Formula, Space group, Case, Theory, Result
AlInAsSb, R3m, "neutral As_{i}, 28 atoms per supercell", PBEsol, computed energy of the lowest unoccupied state relative to the highest occupied state 0.000 eV
Ni8N, Fm-3m, -, r²SCAN+rVV10, volume per atom 10.0 Å^3/atom